Computed values

When an O atom (bonded to 2 Ga and 1 Zn at 1.83 to 2.01 Å) in amorphous gallium zinc oxide with an atomic Ga:Zn ratio of 1:1 (defect-free, quenched sample 7) is calculated with HSE06 on r²SCAN geometries (remark: such values missed their lab check; a learned potential made the glass), the quadrupole coupling C_Q of ¹⁷O is 5.18 MHz. When an O atom (bonded to 3 Ga; to 2 Ga without the defect; 2.51 Å from the defect) at an O vacancy (charge 0; the missing O was bonded to 3 Ga and 1 Zn; nearest metals Ga at 1.6 Å, Ga at 1.8 Å, Ga at 2.1 Å, Zn at 2.7 Å and Ga at 3.5 Å) in amorphous gallium zinc oxide with an atomic Ga:Zn ratio of 5:1 is calculated with LAK on r²SCAN geometries (remark: such values missed their lab check; a learned potential made the glass), the quadrupole coupling C_Q of ¹⁷O is -4.37 MHz. We ran r2SCAN on an O atom (bonded to 3 In and 1 Zn; 3.29 Å from the defect) at interstitial H (charge +1; as a hydroxyl; nearest metals Zn at 2.5 Å, In at 2.5 Å, Ga at 2.7 Å, In at 2.7 Å and In at 2.9 Å) in In-Ga-Zn oxide (amorphous, 2:1:1 metal atomic ratio) (remark: such values missed their lab check; a learned potential made the glass; includes a lasting rearrangement of the glass) and found that its quadrupole coupling C_Q of ¹⁷O is 1.70 MHz and its field-gradient asymmetry η is 0.42. When an O atom (bonded to 3 Ga at 1.85 to 2.02 Å) in amorphous In-Ga oxide (In:Ga = 1:2) (defect-free, quenched sample 5) is calculated with r2SCAN (remark: such values missed their lab check; a learned potential made the glass), the quadrupole coupling C_Q of ¹⁷O is 5.17 MHz and the field-gradient asymmetry η is 0.46. When an O atom (bonded to 1 In and 2 Ga; 3.84 Å from the defect) at interstitial H (charge -1; as a hydroxyl; nearest metals Ga at 2.4 Å, In at 2.5 Å, In at 2.6 Å, Ga at 3.1 Å and In at 3.2 Å) in amorphous indium gallium oxide with an atomic In:Ga ratio of 1:1 is calculated with LAK on r²SCAN geometries (remark: such values missed their lab check; a learned potential made the glass; metals trap two of the electrons, and in HSE06 such forms are almost never as stable as charge +1; includes a lasting rearrangement of the glass), the quadrupole coupling C_Q of ¹⁷O is 3.59 MHz. When an O atom (bonded to 1 Ga and 3 Zn; 3.85 Å from the defect) at an O vacancy (charge +2; the missing O was bonded to 1 Ga and 2 Zn; nearest metals Zn at 2.3 Å, Zn at 2.4 Å, Zn at 2.9 Å, Ga at 3.0 Å and Ga at 3.1 Å) in In-Ga-Zn oxide (amorphous, 1:3:6 metal atomic ratio) is calculated with r2SCAN (remark: such values missed their lab check; a learned potential made the glass; includes a lasting rearrangement of the glass), the quadrupole coupling C_Q of ¹⁷O is -2.76 MHz and the field-gradient asymmetry η is 0.38. We ran HSE06 on r²SCAN geometries on an O atom (bonded to 3 Zn; 3.88 Å from the defect) at interstitial H (charge -1; as a hydroxyl; nearest metals Ga at 2.5 Å, Zn at 2.6 Å, Zn at 2.7 Å, Zn at 2.8 Å and Ga at 2.8 Å) in amorphous gallium zinc oxide with an atomic Ga:Zn ratio of 1:2 (remark: such values missed their lab check; a learned potential made the glass; metals trap two of the electrons, and in HSE06 such forms are almost never as stable as charge +1) and found that its quadrupole coupling C_Q of ¹⁷O is 4.04 MHz. When an O atom (bonded to 2 In and 2 Zn; 3.84 Å from the defect) at an O vacancy with one H 4.0 Å away (charge -1; as H on metal; the missing O was bonded to 4 Zn; the metals nearest to the vacant site are In at 1.9 Å, Zn at 2.0 Å, Zn at 2.0 Å, Zn at 2.0 Å and In at 3.2 Å) in amorphous In-Zn oxide (In:Zn = 1:5) is calculated with HSE06 on r²SCAN geometries (remark: such values missed their lab check; a learned potential made the glass; it may ionize in a larger cell; metals trap two of the electrons, and in HSE06 such forms are almost never as stable as charge +1), the quadrupole coupling C_Q of ¹⁷O is -3.07 MHz. When an O atom (bonded to 2 In and 2 Zn; 3.97 Å from the defect) at interstitial H (charge +1; as a hydroxyl; nearest metals Zn at 2.4 Å, In at 2.5 Å, In at 2.6 Å, In at 2.7 Å and Zn at 2.8 Å) in amorphous indium zinc oxide with an atomic In:Zn ratio of 2:1 is calculated with LAK on r²SCAN geometries (remark: such values missed their lab check; a learned potential made the glass), the quadrupole coupling C_Q of ¹⁷O is 2.28 MHz. We ran LAK on r²SCAN geometries on an O atom (bonded to 1 In and 2 Ga; 3.55 Å from the defect) at interstitial H (charge +1; as a hydroxyl; nearest metals Ga at 2.4 Å, Ga at 2.5 Å, Ga at 2.9 Å, Ga at 2.9 Å and In at 3.4 Å) in In-Ga-Zn oxide (amorphous, 2:3:1 metal atomic ratio) (remark: such values missed their lab check; a learned potential made the glass) and found that its quadrupole coupling C_Q of ¹⁷O is 4.05 MHz. We ran r2SCAN on an O atom (bonded to 1 In, 1 Ga and 1 Zn; 2.57 Å from the defect) at an O vacancy (charge 0; the missing O was bonded to 1 In, 1 Ga and 1 Zn; nearest metals Zn at 1.5 Å, In at 1.6 Å, Ga at 2.6 Å, Ga at 3.3 Å and In at 3.7 Å) in non-crystalline InGaZnO4 formed by cooling at 3 kelvin per picosecond (remark: such values missed their lab check; a learned potential made the glass) and found that its quadrupole coupling C_Q of ¹⁷O is 3.17 MHz and its field-gradient asymmetry η is 0.73. We ran LAK on r²SCAN geometries on an O atom (bonded to 2 In and 1 Ga; 2.55 Å from the defect) at an O vacancy holding one H (charge +1; as H on metal; the missing O was bonded to 1 In and 2 Ga; nearest metals Ga at 1.7 Å, In at 2.1 Å, Ga at 2.3 Å, Ga at 3.2 Å and Ga at 3.4 Å) in amorphous indium gallium oxide with an atomic In:Ga ratio of 1:5 (remark: such values missed their lab check; a learned potential made the glass) and found that its quadrupole coupling C_Q of ¹⁷O is 3.56 MHz. We ran r2SCAN on an O atom (bonded to 3 Ga; 2.86 Å from the defect) (the higher in coupling of 2 such) at interstitial H (charge +1; as a hydroxyl; nearest metals Ga at 2.3 Å, Ga at 2.4 Å, Ga at 2.4 Å, Ga at 2.5 Å and Ga at 2.9 Å) in Ga2O3 in the amorphous phase (remark: such values missed their lab check; a learned potential made the glass) and found that its quadrupole coupling C_Q of ¹⁷O is 5.33 MHz and its field-gradient asymmetry η is 0.41. We ran LAK on r²SCAN geometries on an O atom (bonded to 3 Ga; 2.60 Å from the defect) at interstitial H (charge -1; as H on metal; nearest metals Ga at 1.6 Å, Zn at 2.4 Å, Ga at 2.8 Å, Zn at 2.9 Å and Ga at 3.0 Å) in amorphous In-Ga-Zn oxide (In:Ga:Zn = 1:4:1) (remark: such values missed their lab check; a learned potential made the glass; usually not the lowest form at this charge) and found that its quadrupole coupling C_Q of ¹⁷O is 4.23 MHz. When an O atom (bonded to 1 In and 2 Ga; 2.87 Å from the defect) at an O vacancy (charge 0; the missing O was bonded to 1 In and 2 Ga; nearest metals Ga at 1.5 Å, In at 1.9 Å, Ga at 2.2 Å, Ga at 3.4 Å and Ga at 3.5 Å) in In-Ga-Zn oxide (amorphous, 3:2:1 metal atomic ratio) is calculated with r2SCAN (remark: such values missed their lab check; a learned potential made the glass), the quadrupole coupling C_Q of ¹⁷O is 5.65 MHz and the field-gradient asymmetry η is 0.59. When an O atom (bonded to 3 Ga; 3.49 Å from the defect) at an O vacancy (charge +2; the missing O was bonded to 2 Ga and 2 Zn; nearest metals Ga at 2.1 Å, Zn at 2.2 Å, Ga at 2.4 Å, Ga at 3.5 Å and Zn at 3.5 Å) in amorphous gallium zinc oxide with an atomic Ga:Zn ratio of 2:1 is calculated with LAK on r²SCAN geometries (remark: such values missed their lab check; a learned potential made the glass; includes a lasting rearrangement of the glass), the quadrupole coupling C_Q of ¹⁷O is 4.33 MHz. When an O atom (of a hydroxyl; neighbours In at 2.24 Å (which has 6 O), In at 2.25 Å (5 O), Zn at 2.27 Å (5 O); H at 0.970 Å; 0.97 Å from the defect) at interstitial H (charge +1; as a hydroxyl; nearest metals In at 2.6 Å, In at 2.6 Å, Zn at 2.7 Å, Zn at 2.7 Å and In at 3.0 Å) in amorphous In-Ga-Zn oxide (In:Ga:Zn = 5:1:6) is calculated with r2SCAN (remark: such values missed their lab check; a learned potential made the glass), the quadrupole coupling C_Q of ¹⁷O is -6.35 MHz and the field-gradient asymmetry η is 0.74. We ran LAK on r²SCAN geometries on an O atom (bonded to 1 Ga and 2 Zn; 3.43 Å from the defect) at interstitial H (charge +1; as a hydroxyl; nearest metals Zn at 2.5 Å, Zn at 2.6 Å, Zn at 2.6 Å, Zn at 2.7 Å and Zn at 2.7 Å) in amorphous Ga-Zn oxide (Ga:Zn = 1:5) (remark: such values missed their lab check; a learned potential made the glass; includes a lasting rearrangement of the glass) and found that its quadrupole coupling C_Q of ¹⁷O is 2.28 MHz. When an O atom (bonded to 4 In; 2.84 Å from the defect) at an O vacancy holding one H (charge +1; as H on metal; the missing O was bonded to 1 In, 1 Ga and 1 Zn; nearest metals Zn at 1.9 Å, In at 2.2 Å, In at 3.0 Å, Zn at 3.1 Å and Zn at 3.1 Å) in amorphous In-Ga-Zn oxide (In:Ga:Zn = 2:1:3) is calculated with HSE06 on r²SCAN geometries (remark: such values missed their lab check; a learned potential made the glass; includes a lasting rearrangement of the glass), the quadrupole coupling C_Q of ¹⁷O is 2.61 MHz. When an O atom (bonded to 4 In; 1.64 Å from the defect) at an O vacancy (charge +2; the missing O was bonded to 4 In; nearest metals In at 2.0 Å, In at 2.2 Å, In at 2.3 Å, In at 2.3 Å and Ga at 3.4 Å) in In-Ga-Zn oxide (amorphous, 10:1:1 metal atomic ratio) is calculated with HSE06 on r²SCAN geometries (remark: such values missed their lab check; a learned potential made the glass), the quadrupole coupling C_Q of ¹⁷O is -2.81 MHz. We ran HSE06 on r²SCAN geometries on an O atom (bonded to 4 In; 3.52 Å from the defect) at an O vacancy holding one H (charge +1; as H on metal; the missing O was bonded to 4 In; nearest metals In at 2.0 Å, In at 2.4 Å, In at 2.5 Å, In at 2.6 Å and In at 3.4 Å) in In2O3 in the amorphous phase (remark: such values missed their lab check; a learned potential made the glass) and found that its quadrupole coupling C_Q of ¹⁷O is -1.35 MHz. We ran r2SCAN on an O atom (bonded to 3 In and 1 Zn at 1.92 to 2.34 Å) in In-Ga-Zn oxide (amorphous, 3:1:1 metal atomic ratio) (defect-free, quenched sample 5) (remark: such values missed their lab check; a learned potential made the glass) and found that its quadrupole coupling C_Q of ¹⁷O is 1.67 MHz and its field-gradient asymmetry η is 0.76. We ran HSE06 on r²SCAN geometries on an O atom (bonded to 4 In at 2.14 to 2.24 Å) in amorphous indium gallium oxide with an atomic In:Ga ratio of 3:1 (defect-free, quenched sample 7) (remark: such values missed their lab check; a learned potential made the glass; the sign means little, as η is near 1) and found that its quadrupole coupling C_Q of ¹⁷O is -2.02 MHz. We ran r2SCAN on an O atom (bonded to 1 In, 2 Ga and 1 Zn; 3.65 Å from the defect) at interstitial H (charge +1; as a hydroxyl; nearest metals Ga at 2.5 Å, Ga at 2.5 Å, Zn at 2.9 Å, In at 3.0 Å and In at 3.9 Å) in In-Ga-Zn oxide (amorphous, 1:2:1 metal atomic ratio) (remark: such values missed their lab check; a learned potential made the glass) and found that its quadrupole coupling C_Q of ¹⁷O is -3.00 MHz and its field-gradient asymmetry η is 0.40.